According to r²SCAN, Sr₃W₂O₉ (R3̄c, No. 167) has a conduction-band density-of-states effective mass of 11 m0, a 300 K effective density of conduction-band states NC of 9.3e+20 per cm³, an E_CB2 − E_CB1 of 0.00 eV, a mh* of 3.0 m0, a hole DOS effective mass of 2.8 m0 and an effective DOS Nv (T = 300 K) of 1.2e+20 per cm³.

At the r2SCAN+rVV10 level, Bi₂GeSe₄ (R3̄m, No. 166) shows a conduction-band density-of-states effective mass of 0.24 m0, a 300 K effective density of conduction-band states NC of 2.9e+18 per cm³, an E_CB2 − E_CB1 of 0.67 eV, a mh* of 0.32 m0, a hole DOS effective mass of 0.33 m0 and an effective DOS Nv (T = 300 K) of 4.8e+18 per cm³.

According to r²SCAN, Na3GaS3 (P21/c) has a conduction-band density-of-states effective mass of 0.31 m0, a 300 K effective density of conduction-band states NC of 4.4e+18 per cm³, an E_CB2 − E_CB1 of 0.68 eV, a mh* of 3.4 m0, a hole DOS effective mass of 4.9 m0 and an effective DOS Nv (T = 300 K) of 2.7e+20 per cm³.

According to r²SCAN, Bi₃ScTi₃O₁₂ (Pc, No. 7) has a conduction-band density-of-states effective mass of 2.9 m0, a 300 K effective density of conduction-band states NC of 1.2e+20 per cm³, an E_CB2 − E_CB1 of 0.11 eV, a mh* of 6.1 m0, a hole DOS effective mass of 7.1 m0 and an effective DOS Nv (T = 300 K) of 4.8e+20 per cm³.

According to r²SCAN, Rb₃BiPa₂O₉ (P3̄m1, No. 164) has a conduction-band density-of-states effective mass of 10 m0, a 300 K effective density of conduction-band states NC of 8.5e+20 per cm³, an E_CB2 − E_CB1 of 1.36 eV, a mh* of 1.3 m0, a hole DOS effective mass of 2.8 m0 and an effective DOS Nv (T = 300 K) of 1.1e+20 per cm³.

At the r2SCAN+rVV10 level, Ca₂LaAgSe₄ (P2/m, No. 10) shows a conduction-band density-of-states effective mass of 0.93 m0, a 300 K effective density of conduction-band states NC of 2.3e+19 per cm³, an E_CB2 − E_CB1 of 1.27 eV, a mh* of 1.0 m0, a hole DOS effective mass of 2.2 m0 and an effective DOS Nv (T = 300 K) of 8.1e+19 per cm³.

At the r²SCAN level, MgZn2S3 (Imm2) shows a conduction-band density-of-states effective mass of 0.23 m0, a 300 K effective density of conduction-band states NC of 2.7e+18 per cm³, an E_CB2 − E_CB1 of 1.61 eV, a mh* of 1.0 m0, a hole DOS effective mass of 2.3 m0 and an effective DOS Nv (T = 300 K) of 8.6e+19 per cm³.

According to r2SCAN+U, La₂NiMnO₆ (C2/m, No. 12) has a conduction-band density-of-states effective mass of 0.84 m0, a 300 K effective density of conduction-band states NC of 1.9e+19 per cm³, an energy distance to the next-lowest conduction band with the same spin orientation of 1.31 eV, an opposite-spin CB edge relative to the overall CB minimum of 1.04 eV, a mh* of 0.84 m0 and a hole DOS effective mass of 1.1 m0.

According to r2SCAN+rVV10, YSbS₃ (P2₁/m, No. 11) has a conduction-band density-of-states effective mass of 1.7 m0, a 300 K effective density of conduction-band states NC of 5.5e+19 per cm³, an E_CB2 − E_CB1 of 0.58 eV, a mh* of 0.74 m0, a hole DOS effective mass of 0.85 m0 and an effective DOS Nv (T = 300 K) of 2e+19 per cm³.

According to r²SCAN, Sr₅Ru₂N₇ (P1̄, No. 2) has a conduction-band density-of-states effective mass of 4.9 m0, a 300 K effective density of conduction-band states NC of 2.7e+20 per cm³, an energy distance to the next-lowest conduction band with the same spin orientation of 0.00 eV, a mh* of 5.4 m0, a hole DOS effective mass of 5.4 m0 and an effective DOS Nv (T = 300 K) of 3.1e+20 per cm³.

According to r²SCAN, Na₂BaInF₈ (P2/m, No. 10) has a conduction-band density-of-states effective mass of 13 m0, a 300 K effective density of conduction-band states NC of 1.1e+21 per cm³, a mh* of 16 m0, a hole DOS effective mass of 10 m0, an effective DOS Nv (T = 300 K) of 8e+20 per cm³ and a separation of the two highest valence bands in the VBM spin channel of 0.00 eV.

At the r²SCAN level, RbNaSnF6 (Pbcn) shows a conduction-band density-of-states effective mass of 0.68 m0, a 300 K effective density of conduction-band states NC of 1.4e+19 per cm³, an E_CB2 − E_CB1 of 0.50 eV, a mh* of 41 m0, a hole DOS effective mass of 18 m0 and an effective DOS Nv (T = 300 K) of 1.9e+21 per cm³.

At the r2SCAN+rVV10 level, Rb₃AlAs₂ (Ibam, No. 72) shows a conduction-band density-of-states effective mass of 0.19 m0, a 300 K effective density of conduction-band states NC of 2e+18 per cm³, an E_CB2 − E_CB1 of 1.28 eV, a mh* of 0.96 m0, a hole DOS effective mass of 1.4 m0 and an effective DOS Nv (T = 300 K) of 4e+19 per cm³.

At the r²SCAN level, Ba₂Ga₃Te₆O₁₆F₅ (P4/mbm, No. 127) shows a conduction-band density-of-states effective mass of 1.3 m0, a 300 K effective density of conduction-band states NC of 3.6e+19 per cm³, an E_CB2 − E_CB1 of 0.32 eV, a mh* of 4.4 m0, a hole DOS effective mass of 12 m0 and an effective DOS Nv (T = 300 K) of 1e+21 per cm³.

At the r2SCAN+U level, MnFe(PO4)2 (Pmn21) shows a conduction-band density-of-states effective mass of 2.3 m0, a 300 K effective density of conduction-band states NC of 8.5e+19 per cm³, an energy distance to the next-lowest conduction band with the same spin orientation of 0.50 eV, a mh* of 1.7 m0, a hole DOS effective mass of 6.7 m0 and an effective DOS Nv (T = 300 K) of 4.4e+20 per cm³.

According to r2SCAN+rVV10, C₂₂H₁₆F₆N₄O₈S₂U (P1̄, No. 2) has a conduction-band density-of-states effective mass of 25 m0, a 300 K effective density of conduction-band states NC of 3.2e+21 per cm³, an E_CB2 − E_CB1 of 0.05 eV, a mh* of 3.8 m0, a hole DOS effective mass of 5.2 m0 and an effective DOS Nv (T = 300 K) of 3e+20 per cm³.